Compound & Space group & Case & Theory & Remark & Result \\
\hline
MgZn$_2$O$_3$ & #44 & at a pressure of 5 GPa & r²SCAN & - & electron band mass 0.27 mₑ \\
TaAs & P-6m2 & - & PBE & - & mean density of states in a window of roughly ±0.2 eV centred on E$_F$ 0.149 states/eV per atom \\
PbH$_4$ & #63 & - & PBEsol & - & mean density of states in a window of roughly ±0.2 eV centred on E$_F$ 0.186 states/eV per atom \\
MoSSe & - & 2D form & PBE & without LO-TO splitting & highest optical phonon frequency at Γ 426 cm-1 \\
PbZn$_3$S$_4$ & #160 & lattice fixed to that of PbCd$_3$S$_4$ & PBE & - & electron band mass 0.25 mₑ \\
InGaPSb & #160 & - & PET-OMAD-S (machine-learned potential) & - & volume per atom 26.9 Å³ per atom \\
ordered MoS$_{0.5}$Se$_{1.5}$ & - & 2D form, ε = +4% along the shortest lattice translation, zero transverse strain & r²SCAN & doubtful & conduction band minimum below the vacuum level 4.22 eV \\
ordered Sn$_{0.1}$Si$_{0.4}$Ge$_{0.5}$ & #8 & - & PET-OMat-S (machine-learned potential) & - & Θ$_D$ (elastic) 373.7 K \\